DFT results

HSE06 ΔSCF on r2SCAN+rVV10 geometries run on bare GaAs(110) surface, F atom (bonded to C; F-C 1.40 Å; one of 2 alike) of intact adsorbed hexafluorobutadiene, surface concentration Γ = 0.74 nm⁻² (remark: not checked against measurements) finished: F 1s BE shift from gas-phase C4F6 F bonded to C with a 1.31 Å F–C bond = -4.03 eV
HSE06 ΔSCF on r2SCAN+rVV10 geometries run on bare monoclinic HfO2(-111), F atom (in F4Ta; bonded to Ta; one of 2 alike) of reacted TaF5 (split into F4Ta (on Hf and O) and F (on Hf)), coverage 0.76 per nm² (remark: not checked against measurements; other products may be lower) finished: E_B(F 1s) minus mean E_B of the 5 F bonded to Ta in gaseous TaF5 = -3.16 eV
r2SCAN ΔSCF on r2SCAN+rVV10 geometries run on bare GaN(10-10), F atom (in C5HF6O2; bonded to C, and to Ga of the surface) of reacted hexafluoroacetylacetone (enol) (split into C5HF6O2 (on Ga and N) and H (on N)), coverage 1.01 per nm² (remark: not checked against measurements; other products may be lower) finished: F 1s binding energy shift with respect to F bonded to C in Hhfac vapor, average of 3 like atoms = -1.98 eV, initial-state part of the F 1s shift (relative to F bonded to C in gaseous Hhfac, a mean over 3 such atoms) = 0.32 eV, final-state (screening) part of the F 1s shift (relative to F bonded to C in gaseous Hhfac, a mean over 3 such atoms) = -2.30 eV
PBEsol ΔSCF on r2SCAN+rVV10 geometries run on wurtzite (B4) ZnO with a bare (10-10) surface, F atom (in F4W; bonded to W, and to Zn of the surface) of the adsorbed product of the step WF5* → WF4* + F* (earlier: WF6 dissociates at its bond to F), surface concentration Γ = 0.75 nm⁻² (remark: not checked against measurements; the product may have lower forms; less sure, as electrons probably drifted into a level that the hole pulls down) finished: F 1s binding energy shift relative to F bonded to W in gas-phase WF6 = -3.22 eV